Calculated properties

Zr5Rh2Pt (Fmmm), Au incorporated on the Rh sublattice, on 1 of 8 sublattice sites by SevenNet-0 (machine-learned potential) (remark: doubtful: it relaxed to a cell whose proportions differ from the given one's by over 8%) -> energy of substitution 0.50 eV
CrB-type ScSi by HSE06 -> density of electronic states g(E) within roughly 0.4 eV on either side of the Fermi level 0.378 states/eV per atom
BaPt4Al4 (I4/m) by BEEF-vdW -> density of electronic states g(E) within roughly 0.2 eV on either side of the Fermi level 0.361 states/eV per atom
ordered PtS0.5Se1.5 (P21/m), freestanding sheet, 1-layer-thick film by HSE06+D3(BJ) -> calculated E_gap 2.05 eV